DFT results

SnZnMgO₄ in Imma
functional: DFT-r2SCAN
net magnetization: 0.00 Bohr magnetons per atom

H14SiC4N2F6 in P-1
functional: r2SCAN+rVV10
net magnetization: 0.00 Bohr magnetons per atom

NiZrGe₂ in P4/nmm
functional: DFT-r2SCAN
remark: the magnetic order is undecided
net magnetization: 0.15 Bohr magnetons per atom

monoclinic Cu₂SiS₃ in Cc
functional: DFT-HSE06
net magnetization: 0.00 Bohr magnetons per atom

body-centered cubic V
functional: r2SCAN+rVV10
net magnetization: 0.00 Bohr magnetons per atom

Ir₇Tc in Fm3̄m
functional: DFT-r2SCAN
net magnetization: 0.00 Bohr magnetons per atom

Ta₂Mg₂O₇ in P2₁/c
functional: DFT-r2SCAN
net magnetization: 0.00 Bohr magnetons per atom

Al₂Mn₃Ge in P4/mmm
functional: DFT-r2SCAN
net magnetization: 0.00 Bohr magnetons per atom

InZnSiAs₃ in Cm
functional: r2SCAN+rVV10
net magnetization: 0.00 Bohr magnetons per atom

ordered In₁.₉₃₇₅Ga₀.₀₆₂₅Se₂S in Cm
functional: HSEsol
net magnetization: 0.00 Bohr magnetons per atom

Al₁₀MgO₁₆ in Cm
functional: DFT-r2SCAN
net magnetization: 0.00 Bohr magnetons per atom

Cd₃PdSr₄ in P4/mmm
functional: r2SCAN+rVV10
net magnetization: 0.00 Bohr magnetons per atom

KP in P2₁2₁2₁
functional: r2SCAN+rVV10
net magnetization: 0.00 Bohr magnetons per atom

olivine-type Mg2SiS4 in Pnma
functional: DFT-r2SCAN
net magnetization: 0.00 Bohr magnetons per atom

Zr₃Y₅N₈ in R3̄m
functional: DFT (LDA)
net magnetization: 0.00 Bohr magnetons per atom

Sn₁₅CrBi₁₆O₅₆ in P1̄
functional: DFT-r2SCAN
remark: the magnetic order is undecided
net magnetization: 0.02 Bohr magnetons per atom

V₂CrCsO₇ in P2/c
functional: r2SCAN+U
remark: the magnetic order is undecided
net magnetization: 0.27 Bohr magnetons per atom

Pd₇ScGe₂ in I4/mmm
functional: DFT-r2SCAN
net magnetization: 0.00 Bohr magnetons per atom

HfCs₂O₃ in Cmcm
functional: DFT-HSE06
net magnetization: 0.00 Bohr magnetons per atom

W₃TaB₄ in Pmm2
functional: DFT-r2SCAN
net magnetization: 0.00 Bohr magnetons per atom

AlMn₈Zr₂Hf in P3m1
functional: DFT-r2SCAN
net magnetization: 0.00 Bohr magnetons per atom

hexagonal antiperovskite Ba₃SbN
functional: r2SCAN+rVV10
net magnetization: 0.00 Bohr magnetons per atom

YPt8P2 in C2/m
functional: DFT-r2SCAN
net magnetization: 0.00 Bohr magnetons per atom

ZnPd₁₅La₁₆Sb₃₂ in I4̄2m
functional: r2SCAN+rVV10
net magnetization: 0.00 Bohr magnetons per atom